{"compound": "SnPt3La", "space_group": "P4mm", "method": "r2SCAN", "mean Bader charge (La) [e]": 1.64, "mean Bader charge (Pt) [e]": -0.77, "mean Bader charge (Sn) [e]": 0.67}
{"compound": "Al2PtBr4Cl4", "space_group": "C2/m", "method": "r2SCAN+rVV10", "volume [Å³ per atom]": 28.7}
{"compound": "Co(NH3)6(SeCN)Cl2", "space_group": "C2/m", "method": "r2SCAN with spin–orbit coupling", "valence spin splitting [meV]": 0.00, "valence spin splitting coefficient α [eV Å]": 0.00, "conduction spin splitting [meV]": 0.00, "conduction spin splitting coefficient α [eV Å]": 0.00}
{"compound": "Rh3Ta2MgSb3", "space_group": "Cc", "method": "r2SCAN", "distance to the next valence band [eV]": 0.09}
{"compound": "Eu2CuS2O12H4", "space_group": "P21/c", "method": "r2SCAN+U", "energy above hull [meV/atom]": 0.0, "density [g/cm³]": 4.49}
{"compound": "Rh2Co", "space_group": "P4/nmm", "method": "r2SCAN", "resistivity times mean free path along worst axis [×10⁻¹⁶ Ω m²]": 10.4, "spin polarisation of current [%]": 3}
{"compound": "Cs2Sc2TeSe3", "space_group": "P3m1", "method": "r2SCAN+rVV10", "electron density of states mass [m_e]": 1.6, "effective density of conduction states at 300 K [per cm³]": 4.9e+19, "distance to the next conduction band [eV]": 0.17, "hole mass [m_e]": 0.56, "hole density of states mass [m_e]": 1.5, "effective density of valence states at 300 K [per cm³]": 4.7e+19}
{"compound": "CuPt2Zr", "space_group": "P4/mmm", "method": "r2SCAN", "mean Bader basin volume (Zr) [Å³]": 11.9, "mean Bader basin volume (Pt) [Å³]": 20.3, "mean Bader basin volume (Cu) [Å³]": 11.7}
{"compound": "SbP4O12", "space_group": "P-1", "method": "r2SCAN", "elastic constant (C44) [GPa]": 31.3, "elastic constant (C55) [GPa]": 29.1, "elastic constant (C66) [GPa]": 10.2, "elastic constant (C14) [GPa]": 8.5, "elastic constant (C15) [GPa]": -0.2, "elastic constant (C16) [GPa]": 3.1}
{"compound": "(NH4)2Cu2P6O18·8H2O", "space_group": "P-1", "method": "r2SCAN+rVV10", "formation energy [eV per atom]": -1.44}
{"compound": "Zn2PdTa", "space_group": "P4/mmm", "method": "r2SCAN", "colour CIELAB (L*)": 76, "colour CIELAB (a*)": 3, "colour CIELAB (b*)": 10, "colour CIELAB (C*)": 11}
{"compound": "ZnCdBa2O2Se2", "space_group": "P3m1", "method": "r2SCAN", "electron mass (in the ab plane) [m_e]": 0.18, "electron mass (along c) [m_e]": 0.55}